## zircon-type ZrSiO4, aluminum replacing silicon, charge +1, spin 1, about C2 symmetry, nucleus: O with 1 Si at 1.63 Å and 2 Zr at 2.14 to 2.28 Å, 2.81 Å from the atom with the most spin, mean of 2 alike
DD-PBE0 on HSE06 geometries results
remark: a lower, rearranged state exists
isotropic hyperfine interaction with the oxygen-17 nucleus: -1.28 MHz
¹⁷O dipolar hyperfine coupling T (A∥ = a_iso + 2T): -2.02 MHz
¹⁷O NQCC: -2.50 MHz
Voronoi spin population of the atom: 0.020 electrons

## corundum (Al2O3), calcium replacing aluminum, charge +1, spin 1, about C1 symmetry, nucleus: O with 3 Al at 1.87 to 1.96 Å, 1 O at 2.13 Å and 1 Ca at 2.16 Å, 2.13 Å from the atom with the most spin
DD-PBE0 on HSE06 geometries results
isotropic hyperfine interaction with the oxygen-17 nucleus: -36.4 MHz
¹⁷O dipolar hyperfine coupling T (A∥ = a_iso + 2T): -40.1 MHz
¹⁷O NQCC: -7.82 MHz
Voronoi spin population of the atom: 0.481 electrons

## baddeleyite-type HfO2, osmium replacing hafnium, charge -3, spin 1/2, about C1 symmetry, nucleus: O with 1 Os at 2.08 Å and 3 Hf at 2.10 to 2.22 Å, 2.08 Å from the atom with the most spin
hybrid DFT (HSE06) results
remark: this charge is never the stable one
isotropic hyperfine interaction with the oxygen-17 nucleus: 1.21 MHz
¹⁷O dipolar hyperfine coupling T (A∥ = a_iso + 2T): -2.74 MHz
¹⁷O NQCC: -2.99 MHz
asymmetry parameter of the electric-field-gradient (EFG) tensor: 0.59
Voronoi spin population of the atom: 0.008 electrons
integrated p spin density inside the atomic PAW sphere: 0.002 electrons

## monoclinic ZrO2 [P21/c, #14], defect pair of silicon replacing zirconium and silicon replacing zirconium, charge +1, spin 1/2, about C1 symmetry, nucleus: O with 2 Si at 1.66 to 1.88 Å and 1 Zr at 2.37 Å, 4.26 Å from the atom with the most spin
DD-PBE0 on HSE06 geometries results
isotropic hyperfine interaction with the oxygen-17 nucleus: -2.33 MHz
¹⁷O dipolar hyperfine coupling T (A∥ = a_iso + 2T): -3.83 MHz
Voronoi spin population of the atom: 0.020 electrons

## α-quartz SiO2 [P3221, #154], defect pair of potassium at an interstitial site and carbon replacing oxygen, charge 0, spin 1/2, about C1 symmetry, nucleus: O with 2 Si at 1.61 to 1.62 Å, 2.79 Å from the atom with the most spin
DD-PBE0 on HSE06 geometries results
isotropic hyperfine interaction with the oxygen-17 nucleus: -10.4 MHz
¹⁷O dipolar hyperfine coupling T (A∥ = a_iso + 2T): -3.52 MHz
¹⁷O NQCC: -5.42 MHz
Voronoi spin population of the atom: 0.021 electrons

## ordered Hf0.5Zr0.5O2 [Pc, #7], defect pair of hydrogen at an interstitial site and gallium replacing hafnium, polar orthorhombic phase, Hf and Zr in alternate (001) planes, charge -1, spin 1/2, about C1 symmetry, nucleus: O with 1 H at 1.02 Å, 2 Zr at 2.17 to 2.29 Å and 1 Hf at 2.19 Å, 2.91 Å from the atom with the most spin
hybrid DFT (HSE06) results
remark: this charge is never the stable one
isotropic hyperfine interaction with the oxygen-17 nucleus: -76.3 MHz
¹⁷O dipolar hyperfine coupling T (A∥ = a_iso + 2T): -14.2 MHz
¹⁷O NQCC: -5.16 MHz
asymmetry parameter of the electric-field-gradient (EFG) tensor: 0.32
Voronoi spin population of the atom: 0.089 electrons
atomic s spin population ρ_s (PAW sphere): 0.008 electrons

## zircon-type HfSiO4, defect pair of titanium replacing hafnium and boron replacing silicon, charge 0, spin 1/2, about Cs symmetry, nucleus: O with 1 Si at 1.62 Å, 1 Hf at 2.09 Å and 1 Ti at 2.26 Å, 2.67 Å from the atom with the most spin, mean of 2 alike
DD-PBE0 on HSE06 geometries results
remark: a lower, rearranged state exists
isotropic hyperfine interaction with the oxygen-17 nucleus: -3.84 MHz
¹⁷O dipolar hyperfine coupling T (A∥ = a_iso + 2T): -2.90 MHz
¹⁷O NQCC: 3.16 MHz
Voronoi spin population of the atom: 0.014 electrons

## InGaZnO4 [P2/m, #10], oxygen divacancy, Ga and Zn ordered in rows, charge +1, spin 1/2, on the O site with 3 In and 1 Zn at a mean 2.12 Å and the O site with 3 In and 1 Zn at a mean 2.12 Å, about C2h symmetry, nucleus: O with 1 Zn at 1.98 Å and 3 In at 2.15 to 2.17 Å, 3.91 Å from the atom with the most spin, mean of 4 alike
DD-PBE0 on HSE06 geometries results
remark: this charge is never the stable one
isotropic hyperfine interaction with the oxygen-17 nucleus: -9.68 MHz
¹⁷O dipolar hyperfine coupling T (A∥ = a_iso + 2T): -1.71 MHz
Voronoi spin population of the atom: 0.013 electrons

## MgO, defect pair of sodium replacing magnesium and nitrogen replacing oxygen, charge +3, spin 1/2, about C1 symmetry, nucleus: O with 1 N at 1.36 Å, 3 Mg at 2.12 to 2.34 Å and 1 Na at 2.21 Å, 1.36 Å from the atom with the most spin
r2SCAN on HSE06 geometries results
remark: in a test radical the isotropic part was over 25% off the all-electron value
isotropic hyperfine interaction with the oxygen-17 nucleus: -25.3 MHz
¹⁷O dipolar hyperfine coupling T (A∥ = a_iso + 2T): -29.8 MHz

## ZnO, defect pair of fluorine replacing oxygen and silver replacing zinc, charge +1, spin 1/2, about Cs symmetry, nucleus: O with 3 Zn at 1.94 to 1.99 Å and 1 Ag at 2.05 Å, 2.05 Å from the atom with the most spin, mean of 2 alike
r2SCAN on HSE06 geometries results
remark: in a test radical the isotropic part was over 25% off the all-electron value
isotropic hyperfine interaction with the oxygen-17 nucleus: -23.1 MHz
¹⁷O dipolar hyperfine coupling T (A∥ = a_iso + 2T): -22.5 MHz

## cubic Y2O3 [Ia-3], Al on Y's site next to interstitial O, charge +1, spin 1/2, on the Y site with 6 O at a mean 2.28 Å, about C1 symmetry, nucleus: O with 1 O at 1.44 Å, 1 Al at 1.92 Å and 2 Y at 2.51 to 2.67 Å, part of the defect, 2.52 Å from the atom with the most spin
PBEsol on HSE06 geometries results
remark: this charge is never the stable one
isotropic hyperfine interaction with the oxygen-17 nucleus: -14.5 MHz
¹⁷O dipolar hyperfine coupling T (A∥ = a_iso + 2T): -32.3 MHz
¹⁷O NQCC: -16.3 MHz
Voronoi spin population of the atom: 0.185 electrons